Relaxed structures from a DFT study of interstitial Ni at the perfect screw dislocation in GaP (F-43m)

They can include metastable forms and reference structures, such as a clean host or a free molecule. Learned potentials proposed many of the starting structures, and made any amorphous part.

The defect in the dipole's cell (Ga288NiP288, charge -2), relaxed in r2SCAN:
577
Lattice="20.4179 -18.8984 1.9269 19.8643 18.8984 -1.9277 0 0 15.4207" pbc="T T T"
Ga 28.949 9.837 -0.925
P 13.313 8.979 -0.716
P 26.707 9.105 -0.719
Ga 13.31 6.625 -0.649
Ga 15.535 9.786 -0.564
Ga 24.45 13.041 -0.563
P 17.8 5.883 -0.483
P 24.484 5.954 -0.545
Ga 20.022 6.695 -0.469
P 20.012 9.056 -0.502
Ga 22.235 9.868 -0.541
P 15.536 12.143 -0.523
P 22.226 12.23 -0.477
Ga 17.828 3.525 -0.351
Ga 17.75 12.956 -0.438
P 17.733 15.314 -0.291
Ga 19.937 16.138 -0.267
Ga 39.124 0.38 0.042
P 19.858 18.493 -0.009
Ga 32.421 0.193 0.139
Ga 5.556 0.463 0.106
Ga 27.18 -2.464 0.349
Ga 13.579 -2.846 0.364
Ga 28.768 0.672 0.393
P 5.47 2.809 0.374
Ga 34.547 3.44 0.456
P 32.331 2.592 0.637
Ga 7.696 3.56 0.608
Ga 11.352 -6.054 0.749
P 11.396 -3.735 0.665
P 7.701 5.928 0.706
P 29.25 -6.644 0.777
Ga 30.084 6.682 0.884
P 9.947 9.033 0.939
Ga 9.935 6.674 1.02
P 30.087 9.051 0.956
P 9.092 -6.698 1.083
Ga 31.484 -5.903 1.203
Ni 29.486 -2.58 1.175
P 27.824 6.027 1.182
Ga 12.197 9.75 1.189
Ga 25.59 9.894 1.246
P 31.481 -3.59 1.281
P 12.236 2.673 1.29
Ga 27.848 3.693 1.272
P 14.443 5.844 1.321
P 25.59 12.261 1.319
Ga 16.667 6.651 1.422
Ga 23.366 6.733 1.391
P 16.663 9.01 1.378
P 23.361 9.096 1.372
Ga 18.884 9.822 1.427
Ga 14.42 12.913 1.408
P 4.554 -3.494 1.531
Ga 6.765 -2.66 1.461
P 10.297 -0.553 1.503
P 25.632 2.824 1.512
Ga 14.455 3.486 1.461
P 21.143 5.92 1.465
P 18.877 12.182 1.481
Ga 21.093 12.997 1.476
Ga 33.64 -2.845 1.617
P 18.949 2.74 1.61
Ga 21.167 3.557 1.59
P 21.063 15.355 1.631
Ga 12.438 0.35 1.84
Ga 25.569 0.447 1.768
P 16.819 -0.438 1.934
P 23.392 -0.372 1.878
Ga 2.184 0.422 1.939
Ga 19.025 0.385 1.873
P 33.631 -0.488 2.009
P 6.679 -0.322 2.012
Ga 35.818 0.347 2.012
P 19.211 -16.16 2.22
Ga 21.425 -15.338 2.227
P 21.373 -3.539 2.167
Ga 16.893 -2.794 2.175
Ga 23.609 -2.723 2.169
P 19.163 -6.715 2.34
Ga 21.391 -5.896 2.333
P 14.678 -3.607 2.309
P 35.732 2.703 2.327
Ga 4.353 3.587 2.314
P 21.412 -12.978 2.356
Ga 16.926 -12.261 2.409
Ga 23.635 -12.169 2.422
P 23.644 -9.808 2.446
Ga 19.162 -9.077 2.395
Ga 14.689 -5.966 2.443
P 14.7 -13.075 2.513
P 16.936 -9.892 2.451
P 25.904 -6.643 2.498
Ga 10.196 -2.8 2.502
Ga 25.871 -8.995 2.572
P 8.821 2.882 2.622
Ga 12.461 -9.11 2.663
P 12.465 -6.752 2.673
Ga 28.181 -5.944 2.722
P 28.33 -3.628 2.654
Ga 31.214 3.503 2.672
P 31.221 5.877 2.752
Ga 8.738 0.563 2.899
Ga 28.809 0.638 2.918
Ga 28.952 9.857 2.931
P 11.082 5.859 3.019
P 32.636 -6.814 3.106
Ga 7.965 -5.858 3.07
Ga 11.076 3.493 3.115
P 26.708 9.122 3.15
P 7.987 -3.48 3.229
P 28.958 2.961 3.197
Ga 13.319 6.619 3.218
Ga 26.703 6.764 3.151
P 13.322 8.97 3.154
P 24.48 5.963 3.315
Ga 15.543 9.78 3.297
Ga 22.231 9.863 3.315
P 15.546 12.137 3.342
Ga 24.448 13.033 3.288
Ga 30.492 -2.818 3.357
P 15.587 2.697 3.449
Ga 24.503 3.599 3.423
P 17.791 5.873 3.372
Ga 20.014 6.689 3.385
P 20.008 9.05 3.353
P 22.225 12.225 3.378
Ga 17.759 12.955 3.424
P 34.855 -3.631 3.488
Ga 3.406 -2.72 3.517
P 22.284 2.782 3.535
Ga 17.811 3.512 3.505
Ga 37.046 -2.806 3.595
P 17.746 15.314 3.578
Ga 19.945 16.142 3.599
P 26.774 -0.329 3.694
P 3.258 -0.374 3.848
P 20.132 -0.407 3.821
Ga 15.626 0.351 3.804
Ga 22.32 0.422 3.781
P 13.378 -0.463 3.912
P 36.999 -0.447 3.868
Ga 5.439 0.429 3.927
Ga 39.183 0.384 3.889
P 19.859 18.496 3.876
Ga 32.571 0.341 3.993
P 22.556 -16.122 4.132
P 18.02 -3.583 4.11
Ga 20.238 -2.763 4.064
Ga 18.081 -15.38 4.182
P 24.715 -3.498 4.176
Ga 13.525 -2.812 4.215
Ga 26.944 -2.666 4.202
P 5.481 2.798 4.232
P 18.067 -13.017 4.315
Ga 20.288 -12.205 4.292
P 20.288 -9.843 4.326
P 22.514 -6.67 4.289
Ga 18.04 -5.941 4.26
P 30.416 -0.533 4.289
Ga 34.593 3.49 4.314
P 24.757 -12.955 4.357
Ga 15.818 -9.11 4.394
Ga 22.515 -9.031 4.356
P 15.819 -6.75 4.354
Ga 24.748 -5.859 4.364
Ga 13.588 -12.268 4.48
Ga 26.984 -12.169 4.525
P 13.596 -9.908 4.543
P 26.996 -9.817 4.525
P 11.278 -3.509 4.499
P 32.382 2.683 4.496
Ga 7.686 3.669 4.506
Ga 11.303 -5.904 4.597
P 7.686 5.995 4.579
P 29.274 -6.774 4.699
Ga 30.069 6.677 4.737
Ga 29.25 -9.109 4.772
P 9.962 9.006 4.823
P 30.08 9.046 4.807
P 9.083 -6.67 4.944
Ga 9.946 6.657 4.891
Ga 31.523 -6.083 5.012
P 31.619 -3.763 5.148
P 27.82 5.984 5.054
Ga 12.203 9.746 5.057
Ga 25.578 9.901 5.105
P 12.223 2.624 5.179
Ga 27.82 3.624 5.157
P 14.438 5.823 5.188
Ga 23.358 6.732 5.248
P 16.664 9.002 5.239
P 23.355 9.095 5.229
P 25.575 12.258 5.18
Ga 6.784 -2.695 5.291
Ga 14.448 3.458 5.334
P 21.136 5.922 5.32
Ga 16.664 6.64 5.282
Ga 18.886 9.819 5.285
P 18.883 12.18 5.342
Ga 14.427 12.908 5.269
Ga 21.1 13.001 5.333
P 4.56 -3.507 5.381
Ga 33.771 -2.86 5.439
P 25.608 2.806 5.354
Ga 21.159 3.561 5.441
Ga 8.709 0.522 5.519
P 18.943 2.739 5.461
P 21.076 15.361 5.49
Ga 25.655 0.439 5.587
P 16.807 -0.447 5.729
P 23.439 -0.366 5.724
Ga 19.001 0.382 5.698
P 33.774 -0.503 5.788
P 6.57 -0.37 5.803
Ga 2.193 0.424 5.835
Ga 35.921 0.352 5.839
Ga 12.349 0.314 5.911
P 21.343 -3.542 6.032
Ga 16.878 -2.801 6.008
Ga 23.563 -2.718 6.044
P 19.224 -16.158 6.074
Ga 21.434 -15.341 6.081
P 14.666 -3.617 6.13
P 21.417 -12.981 6.21
P 19.155 -6.713 6.2
Ga 21.38 -5.901 6.192
P 35.754 2.699 6.176
Ga 4.353 3.588 6.157
Ga 16.939 -12.243 6.267
Ga 23.639 -12.173 6.279
P 16.938 -9.88 6.312
P 23.637 -9.815 6.299
Ga 19.162 -9.074 6.254
P 25.864 -6.664 6.338
Ga 14.684 -5.976 6.282
P 28.09 -3.531 6.282
P 14.716 -13.042 6.375
Ga 25.869 -9.023 6.419
P 8.818 2.76 6.417
Ga 12.455 -9.115 6.485
P 12.455 -6.753 6.469
Ga 28.104 -5.889 6.505
Ga 31.175 3.49 6.527
Ga 10.198 -2.895 6.572
P 30.417 -0.563 6.582
P 31.2 5.867 6.605
Ga 30.328 -2.903 6.846
Ga 28.946 9.842 6.788
Ga 7.946 -5.871 6.939
P 10.286 -0.571 6.911
P 11.072 5.85 6.883
P 32.635 -6.81 6.988
P 28.94 2.788 7.024
Ga 11.041 3.489 6.955
Ga 26.691 6.773 6.991
P 13.32 8.971 7.017
P 26.7 9.123 7.001
P 7.949 -3.508 7.116
Ga 13.312 6.615 7.076
P 17.8 5.88 7.232
P 24.476 5.952 7.164
Ga 20.02 6.694 7.244
P 20.013 9.055 7.213
Ga 15.542 9.778 7.156
Ga 22.234 9.871 7.172
P 15.541 12.136 7.204
P 22.228 12.233 7.238
Ga 24.452 13.043 7.151
P 15.615 2.698 7.314
Ga 24.493 3.586 7.279
Ga 17.756 12.954 7.281
P 34.862 -3.633 7.366
Ga 3.422 -2.711 7.372
P 22.271 2.78 7.385
Ga 17.826 3.523 7.363
P 17.742 15.312 7.439
Ga 37.05 -2.803 7.459
Ga 19.943 16.138 7.455
P 26.665 -0.391 7.575
Ga 32.468 0.29 7.622
Ga 22.297 0.42 7.607
P 3.342 -0.362 7.72
P 20.093 -0.406 7.664
Ga 15.788 0.356 7.66
P 19.85 18.492 7.724
P 13.636 -0.491 7.752
P 36.961 -0.45 7.758
Ga 39.148 0.382 7.766
Ga 5.557 0.464 7.823
Ga 20.191 -2.762 7.915
Ga 28.785 0.542 7.874
P 22.555 -16.118 7.995
Ga 18.095 -15.377 8.038
P 17.981 -3.582 7.963
P 24.68 -3.519 8.03
Ga 20.291 -12.208 8.147
P 22.498 -6.683 8.144
Ga 18.022 -5.942 8.117
Ga 13.582 -2.847 8.075
Ga 26.912 -2.722 8.088
P 5.471 2.811 8.09
P 18.071 -13.017 8.169
P 24.76 -12.952 8.216
P 20.286 -9.848 8.181
Ga 22.511 -9.04 8.212
P 15.798 -6.746 8.212
Ga 24.724 -5.874 8.219
Ga 34.568 3.456 8.151
Ga 13.571 -12.26 8.338
Ga 15.804 -9.109 8.252
P 32.348 2.623 8.311
Ga 7.697 3.561 8.323
Ga 26.982 -12.148 8.409
P 13.572 -9.888 8.398
P 26.988 -9.798 8.392
P 11.398 -3.734 8.376
P 7.701 5.93 8.423
P 29.233 -6.701 8.503
Ga 11.354 -6.053 8.461
Ga 29.234 -9.06 8.606
Ga 30.075 6.678 8.595
Ga 9.936 6.675 8.742
P 9.944 9.038 8.664
P 30.083 9.047 8.667
P 9.092 -6.694 8.795
Ga 31.471 -5.976 8.838
P 31.496 -3.619 8.792
P 27.819 6.007 8.884
Ga 12.184 9.794 8.892
P 12.239 2.671 9.008
Ga 27.833 3.669 8.954
P 14.445 5.845 9.042
Ga 25.588 9.901 8.965
P 25.591 12.266 9.035
Ga 16.67 6.65 9.139
Ga 23.362 6.737 9.097
P 16.665 9.01 9.098
P 23.36 9.1 9.082
Ga 18.886 9.822 9.142
Ga 14.4 12.934 9.112
P 4.557 -3.492 9.247
Ga 6.768 -2.659 9.175
P 10.299 -0.553 9.215
P 25.616 2.804 9.194
Ga 14.457 3.485 9.18
P 21.142 5.919 9.178
P 18.876 12.182 9.2
Ga 21.093 12.997 9.191
Ga 33.687 -2.823 9.259
P 18.947 2.736 9.324
Ga 21.163 3.555 9.303
P 21.063 15.354 9.351
Ga 25.548 0.426 9.453
P 33.512 -0.48 9.612
P 23.366 -0.379 9.569
Ga 12.44 0.348 9.555
Ga 19.021 0.382 9.594
P 16.817 -0.442 9.651
P 6.683 -0.321 9.727
Ga 35.745 0.335 9.683
Ga 2.178 0.424 9.663
P 19.219 -16.159 9.937
Ga 21.431 -15.338 9.943
P 21.3 -3.554 9.872
Ga 16.894 -2.798 9.893
Ga 23.501 -2.728 9.879
Ga 21.367 -5.91 10.047
P 14.678 -3.61 10.024
P 35.71 2.69 10.033
Ga 4.354 3.592 10.03
P 21.412 -12.979 10.069
Ga 16.928 -12.259 10.118
Ga 23.635 -12.172 10.135
Ga 19.155 -9.084 10.108
P 19.144 -6.723 10.053
P 28.095 -3.501 10.104
P 14.702 -13.067 10.218
P 16.93 -9.893 10.162
P 23.634 -9.812 10.157
P 25.855 -6.648 10.192
Ga 14.688 -5.969 10.157
Ga 10.2 -2.8 10.214
Ga 25.861 -9.002 10.28
Ga 28.091 -5.856 10.348
P 8.823 2.886 10.335
Ga 12.459 -9.114 10.376
P 12.465 -6.756 10.386
Ga 28.825 0.536 10.393
Ga 31.198 3.474 10.364
P 31.214 5.853 10.455
Ga 30.381 -2.874 10.643
Ga 8.742 0.566 10.611
Ga 28.954 9.852 10.645
P 11.082 5.868 10.733
P 32.593 -6.748 10.819
Ga 7.968 -5.858 10.783
P 28.952 2.849 10.828
Ga 11.078 3.498 10.83
P 7.991 -3.48 10.942
Ga 13.312 6.647 10.925
Ga 26.711 6.75 10.857
P 13.307 9.008 10.86
P 26.712 9.112 10.859
P 24.482 5.967 11.013
Ga 15.534 9.798 11.005
Ga 22.233 9.861 11.027
P 15.524 12.156 11.049
Ga 24.448 13.034 11.001
Ga 24.5 3.609 11.108
P 17.794 5.871 11.086
Ga 20.017 6.687 11.098
P 20.01 9.049 11.066
P 22.226 12.223 11.09
Ga 17.742 12.964 11.131
P 34.801 -3.608 11.194
Ga 3.406 -2.719 11.233
P 15.591 2.694 11.163
P 22.289 2.779 11.242
Ga 17.816 3.51 11.221
Ga 37.007 -2.799 11.3
P 26.765 -0.304 11.347
P 17.714 15.323 11.285
Ga 19.922 16.142 11.307
P 20.145 -0.408 11.538
Ga 15.629 0.349 11.521
Ga 22.339 0.418 11.499
P 30.32 -0.752 11.593
P 13.381 -0.465 11.627
P 3.26 -0.374 11.564
P 36.904 -0.444 11.578
Ga 5.44 0.432 11.639
Ga 39.117 0.38 11.603
P 19.834 18.497 11.575
Ga 32.43 0.253 11.684
P 22.556 -16.119 11.849
P 18.021 -3.585 11.834
P 24.623 -3.499 11.844
Ga 20.24 -2.763 11.802
Ga 26.806 -2.651 11.822
Ga 18.066 -15.391 11.893
Ga 13.529 -2.814 11.931
P 5.483 2.802 11.944
P 18.058 -13.026 12.026
Ga 20.282 -12.21 12.005
P 20.282 -9.848 12.038
P 22.5 -6.674 12.002
Ga 18.04 -5.944 11.981
Ga 34.548 3.451 12.022
P 24.758 -12.947 12.07
Ga 15.814 -9.117 12.109
Ga 22.509 -9.033 12.069
P 15.818 -6.755 12.07
Ga 24.726 -5.851 12.074
Ga 13.581 -12.282 12.191
Ga 26.984 -12.153 12.238
P 26.988 -9.796 12.236
P 11.282 -3.511 12.212
P 32.329 2.622 12.193
Ga 7.688 3.678 12.216
P 13.591 -9.919 12.254
P 29.225 -6.679 12.349
Ga 11.304 -5.907 12.31
P 7.686 6.007 12.288
Ga 30.08 6.66 12.449
Ga 29.225 -9.037 12.46
P 30.084 9.034 12.517
P 9.948 9.052 12.51
Ga 9.94 6.693 12.59
P 9.085 -6.674 12.656
Ga 31.462 -5.985 12.738
P 31.489 -3.668 12.66
P 27.841 5.941 12.741
Ga 27.845 3.568 12.834
Ga 12.184 9.808 12.759
Ga 25.582 9.894 12.813
P 12.224 2.626 12.887
P 14.437 5.832 12.888
P 16.66 9.009 12.943
P 23.358 9.089 12.938
P 25.577 12.253 12.89
Ga 6.786 -2.694 13.002
P 25.606 2.859 13.041
Ga 14.448 3.464 13.039
P 21.142 5.919 13.031
Ga 16.663 6.647 12.989
Ga 23.364 6.726 12.957
Ga 18.883 9.823 12.992
P 18.876 12.184 13.045
Ga 14.395 12.938 12.974
Ga 21.095 13 13.039
P 4.563 -3.506 13.094
Ga 33.65 -2.846 13.14
Ga 8.712 0.525 13.228
P 18.952 2.738 13.174
Ga 21.171 3.558 13.154
P 21.069 15.361 13.192
Ga 25.699 0.526 13.268
P 16.818 -0.448 13.444
P 23.496 -0.353 13.432
Ga 19.015 0.381 13.416
P 6.575 -0.369 13.512
Ga 2.176 0.424 13.539
Ga 30 -2.125 13.584
P 33.604 -0.502 13.551
Ga 12.349 0.315 13.621
Ga 35.792 0.33 13.567
Ga 16.885 -2.801 13.731
P 19.206 -16.161 13.787
Ga 21.423 -15.341 13.793
P 14.672 -3.617 13.846
P 21.391 -3.526 13.762
P 27.986 -3.372 13.771
Ga 23.636 -2.703 13.804
P 21.417 -12.977 13.922
P 19.168 -6.709 13.917
Ga 21.398 -5.887 13.918
P 35.716 2.687 13.891
Ga 4.351 3.592 13.865
Ga 16.925 -12.257 13.978
Ga 23.642 -12.157 13.991
P 16.936 -9.889 14.024
P 23.649 -9.793 14.011
Ga 19.163 -9.073 13.969
P 25.891 -6.603 14.043
Ga 14.686 -5.977 13.996
P 14.7 -13.069 14.085
Ga 25.882 -8.975 14.133
P 8.818 2.763 14.123
Ga 12.456 -9.12 14.197
P 12.457 -6.757 14.181
Ga 28.128 -5.749 14.181
Ga 10.197 -2.895 14.281
Ga 31.18 3.467 14.255
P 31.212 5.854 14.32
Ga 7.947 -5.873 14.649
P 10.285 -0.57 14.62
P 11.069 5.862 14.578
P 32.59 -6.742 14.708
P 28.952 2.812 14.748
Ga 11.039 3.499 14.656
Ga 26.708 6.749 14.687
P 7.949 -3.509 14.826
P 15.616 2.701 15.019
Ga 24.51 3.591 15.003
P 34.787 -3.611 15.073
Ga 3.416 -2.711 15.078
P 22.288 2.781 15.099
Ga 36.992 -2.805 15.163
P 26.686 -0.219 15.27
Ga 22.338 0.42 15.318
P 3.339 -0.362 15.418
P 20.124 -0.402 15.377
Ga 15.789 0.359 15.366
P 30.356 -0.903 15.468
P 13.637 -0.491 15.46
P 36.929 -0.448 15.456
Ga 20.227 -2.758 15.64
P 22.551 -16.117 15.703
Ga 18.067 -15.386 15.749
P 18.006 -3.576 15.68
Ga 18.032 -5.937 15.83
P 24.882 -3.434 15.766
P 18.065 -13.021 15.88
P 24.763 -12.945 15.925
Ga 20.289 -12.202 15.857
P 20.3 -9.837 15.892
Ga 22.53 -9.012 15.924
P 15.806 -6.743 15.924
P 22.554 -6.645 15.861
Ga 24.796 -5.8 15.948
Ga 15.807 -9.108 15.963
Ga 13.573 -12.264 16.051
Ga 26.984 -12.132 16.117
P 13.577 -9.89 16.11
P 26.996 -9.778 16.099
Ga 29.237 -9.007 16.3
